First-principles data

zinc gallium telluride (Zn₃Ga₂Te₆) [No. 5]
functional: r²SCAN
formation energy per atom: -0.49 eV per atom

Ni4TiGeO8 [F-43m]
functional: r²SCAN
formation energy per atom: -1.80 eV per atom

Ti2NbAl5 [I4/mmm]
functional: r²SCAN
formation energy per atom: -0.43 eV per atom

intermetallic Ti₃VMo [No. 160]
functional: r²SCAN
formation energy per atom: -0.05 eV per atom